Calculations on the band of the Si-O stretch of O bonded to Mo and Si (mixed with the Mo-O stretch of O bonded to Mo and Si; one mode per cell) at the reacting site after the step O-MoCl4* + H2S → O-MoCl3(SH)* + HCl (earlier: MoCl5 binds at O-H and loses Cl as HCl) on α-cristobalite SiO2(101) surface with 4.9 single silanol groups per nm² (A_cell = 1.6 nm²) with PBEsol (remark: not checked against measurements; the product may have lower forms) yield an IR intensity per cell from the dynamic dipole normal to the surface of 460 km/mol.
With PBEsol on r2SCAN geometries, we obtain for Zr migration by the vacancy mechanism in HfC (Fm-3m) (on Hf's site, paired with a vacancy of Hf) (remark: the same calculation in r2SCAN missed its lab check; a lower path may be missing) an extrinsic diffusion activation energy (fixed vacancy concentration) of 4.82 eV.
Calculations on out-diffusion of Cl toward the Al-terminated γ-TiAl(110) surface (indices of the four-atom cell, 1.5 Cl atoms/nm², from its most stable site 2.15 to 5 Å deep to that up to 2.15 Å deep) with rev-vdW-DF2 + harmonic transition-state theory (remark: not checked against measurements; metastable, as a structure with a displaced host atom lies lower; the saddle leads to a state with a displaced host atom) yield a common logarithm of the first-order rate constant (s⁻¹) at 200 °C of -3.1, a common logarithm of the first-order rate constant (s⁻¹) at 300 °C of -0.3 and a common logarithm of the first-order rate constant (s⁻¹) at 400 °C of 1.7.
With CCSD(T)//ωB97X-D3(BJ), we obtain for the gas-phase addition MoO2Cl2 + HBr → MoO(OH)BrCl2 (remark: not checked against measurements) a molar reaction enthalpy ΔrH at T = 298 K of 16.1 kJ/mol.